First-principles data

Ta4N5 (I4/m), Au on Ta's site, rich limits set by the pure elements or spontaneous vacancies, ignoring other compounds
functional: RPBE on r2SCAN geometries
remark: not checked against measurements
dissolution energy of Au from bulk Au (Ta-rich): 5.93 eV
dissolution energy of Au from bulk Au (N-rich): 4.17 eV

Ta2AlC (P63/mmc), Ti at the Al position
functional: optB86b-vdW on r2SCAN geometries
remark: not checked against measurements
solution energy of Ti relative to bulk Ti and bulk Al: 0.52 eV

NiAl (Pm-3m), Cr at the Ni position
functional: r2SCAN
remark: not checked against measurements
solution energy of Cr relative to bulk Cr and bulk Ni: 1.56 eV

Ta4N3 (I4/mmm), Y at the Ta position, vacancy-ordered rock-salt structure, the lowest of the inequivalent sites
functional: PBEsol on r2SCAN geometries
remark: not checked against measurements
solution energy of Y relative to bulk Y and bulk Ta: -0.62 eV

single Ge interstitial in H-free a-SiOC containing 9% C, charge 0, mean over cells' lowest sites
functional: r2SCAN+rVV10 on r2SCAN geometries
remark: not checked against measurements; the glass is a bond-switching model
solution energy with respect to elemental bulk Ge: 1.42 eV
formation energy with μ_Ge set to the energy of an isolated Ge atom: -2.64 eV

ZrB2 (P6/mmm), Mn on Zr's site
functional: RPBE on r2SCAN geometries
remark: not checked against measurements; may not be converged with the cell's size
solution energy of Mn relative to bulk Mn and bulk Zr: 3.17 eV

interstitially incorporated Ta in amorphous Si2N2O, charge +1, Fermi level at mid-gap, mean over cells' lowest sites
functional: HSE06 on r2SCAN geometries
remark: not checked against measurements; a learned potential made the glass; the guest binds to a flaw of the glass in some cells; the glass settled further in some cells
formation energy with μ_Ta set to the energy of an isolated Ta atom: -5.78 eV

TaB2 (P6/mmm), W at the Ta position
functional: PBEsol on r2SCAN geometries
remark: not checked against measurements
solution energy of W relative to bulk W and bulk Ta: 1.85 eV

Ta2C (P-3m1), one N atom captured by the Ta monovacancy, N next to 5 Ta and 1 C, host C displaced off the lattice sites, including the vacancy's formation, N taken from NH3 with release of H2, removed Ta referred to the pure element
functional: r2SCAN
remark: not checked against measurements
solution energy E_sol excluding zero-point energy: 3.96 eV
heat of solution with zero-point correction: 3.55 eV

MoSi2 (I4/mmm), F trapped at a vacancy of Si, F next to 1 Mo and 4 Si, including the vacancy's formation, F taken from F2 gas, removed Si referred to the pure element
functional: RPBE on rescaled r2SCAN geometries
remark: not checked against measurements; vacancy energies converge slowly with the cell's size in this crystal
solution energy E_sol excluding zero-point energy: 0.85 eV
ZPE-corrected solution energy (ZPE from r2SCAN): 0.87 eV

RhAl (Pm-3m), Ag at the Al position
functional: r2SCAN
remark: not checked against measurements
solution energy of Ag relative to bulk Ag and bulk Al: 2.43 eV

NbC (Fm-3m), Mn at the C position
functional: optB86b-vdW on r2SCAN geometries
remark: not checked against measurements
defect formation energy of dissolved Mn, carbon chemical potential from diamond, Mn from its bulk: 4.24 eV

Ti2AlN (P63/mmc), interstitial Zn
functional: PBEsol on r2SCAN geometries
remark: not checked against measurements
Zn defect formation energy (reference: elemental bulk Zn): 1.63 eV

an extra Co atom in amorphous AlN, charge 0, mean over cells' lowest sites
functional: DD-PBE0 on r2SCAN geometries
remark: not checked against measurements; a learned potential made the glass
formation energy with μ_Co set to the energy of an isolated Co atom: -2.01 eV

Mo3Al (Pm-3n), Na at the Al position, rich limits set by the pure elements or spontaneous vacancies, ignoring other compounds
functional: PBEsol on r2SCAN geometries
remark: not checked against measurements
dissolution energy of Na from bulk Na (Mo-rich): 3.65 eV
dissolution energy of Na from bulk Na (Al-rich): 4.61 eV

an extra Hf atom in amorphous MoN, relaxed from the largest voids, mean over sites
functional: r2SCAN
remark: not checked against measurements; a learned potential made the glass
solution energy with respect to elemental bulk Hf: -2.21 eV

interstitially incorporated In in amorphous In2O3, charge +3, Fermi level at mid-gap, mean over cells' lowest sites
functional: r2SCAN+rVV10 on r2SCAN geometries
remark: not checked against measurements; a learned potential made the glass; the glass settled further in some cells
solution energy with respect to elemental bulk In: -4.30 eV
formation energy with μ_In set to the energy of an isolated In atom: -6.95 eV

WC (P-6m2), Cd at the W position
functional: r2SCAN
remark: not checked against measurements
solution energy of Cd relative to bulk Cd and bulk W: 6.15 eV

TiC (Fm-3m), interstitial Cl, most stable site, Cl taken from HCl with release of H2
functional: r2SCAN+rVV10 on rescaled r2SCAN geometries
remark: not checked against measurements; the lowest interstitial has a host atom off its site, which may take a high barrier to reach
solution energy E_sol excluding zero-point energy: 4.56 eV
ZPE-corrected solution energy (ZPE from r2SCAN): 4.57 eV

Ni2Si (Pnma), one Cl atom captured by the Ni monovacancy, the lowest of the inequivalent Ni sites, Cl next to 8 Ni, one Si atom moved from its own site to a site of Ni, including the vacancy's formation, Cl taken from HCl with release of H2, removed Ni referred to the pure element
functional: r2SCAN
remark: not checked against measurements
solution energy E_sol excluding zero-point energy: 5.88 eV
heat of solution with zero-point correction: 5.87 eV

Ni3Si (Pm-3m), Re at the Si position, rich limits set by the pure elements or spontaneous vacancies, ignoring other compounds
functional: PBEsol on r2SCAN geometries
remark: not checked against measurements
dissolution energy of Re from bulk Re (Ni-rich): 0.34 eV
dissolution energy of Re from bulk Re (Si-rich): 2.46 eV

NiSi2 (Fm-3m), Bi on Ni's site, rich limits set by the pure elements or spontaneous vacancies, ignoring other compounds
functional: PBEsol on r2SCAN geometries
remark: not checked against measurements
dissolution energy of Bi from bulk Bi (Ni-rich): 7.05 eV
dissolution energy of Bi from bulk Bi (Si-rich): 5.70 eV

VN (P-6m2), interstitial Os
functional: RPBE on r2SCAN geometries
remark: not checked against measurements; it pushes an atom of V off its site
Os defect formation energy (reference: elemental bulk Os): 12.34 eV

NbAl3 (I4/mmm), S trapped at a vacancy of Nb, S next to 8 Al, including the vacancy's formation, S taken from H2S with release of H2, removed Nb referred to the pure element
functional: RPBE on rescaled r2SCAN geometries
remark: not checked against measurements
solution energy E_sol excluding zero-point energy: 2.44 eV
ZPE-corrected solution energy (ZPE from r2SCAN): 2.36 eV